DFT results

At the r²SCAN level, Sn2Al2Au4SrBa (Imma, orthorhombic) shows an energy of mixing ΔE_mix (reference states: BaAu2AlSn and SrAu2AlSn, both in space group P4/nmm) of 1.169 meV atom⁻¹.